First-principles data

Crystal & Space group & System & Theory & Remark & Result \\
\hline
CuIn2AsSe2 & I-4m2 & - & GGA-PBEsol & - & calculated electronic band gap 0.0 eV \\
ordered In₀.₇₅Al₀.₂₅As₀.₅Sb₀.₅ & P1 & neutral V(Sb) (next to 1 Al and 3 In), periodic cell with 32 atoms & BLYP & doubtful & net magnetic moment of the simulation cell (spin only) 0.499 μB; highest spin magnetic moment among all atomic sites 0.087 μB \\
lanthanum yttrium gallium nitride La₂YGa₃N₆ & C2 & - & r²SCAN & - & mean atomic volume 15 A^3/atom \\
intermetallic RhPtPd₂Ga₂ & Pmc2₁ & - & DFT-LDA & - & DOS within ~0.4 eV of EF 0.488 states/eV per atom \\